Calculated properties

Within DFT-r2SCAN, oxygen-site fluorine neighboring hafnium-site strontium (FO–SrHf) in ordered Hf0.5Zr0.5O2 (Pc, #7) (polar o-phase, (001) planes stacked Hf/Zr/Hf/Zr, q = -1, O site with 2 × d(Hf–O) of 2.04–2.13 Å and 1 × d(Zr–O) of 2.17 Å) (remark: such values missed their lab check) is found to have an O 1s XPS binding energy shift from the pristine host (initial-state approximation, one atom 2.4 Å away from the defect center) of -0.56 eV, an O 1s XPS binding energy shift from the pristine host (initial-state approximation, one atom 2.6 Å away from the defect center) of -0.40 eV, an O 1s XPS binding energy shift from the pristine host (initial-state approximation, one atom 2.7 Å away from the defect center) of -0.05 eV, an O 1s XPS binding energy shift from the pristine host (initial-state approximation, one atom 2.8 Å away from the defect center) of -0.52 eV, an O 1s XPS binding energy shift from the pristine host (initial-state approximation, one atom 2.9 Å away from the defect center) of -0.57 eV and an O 1s XPS binding energy shift from the pristine host (initial-state approximation, one atom 3.0 Å away from the defect center) of -0.05 eV.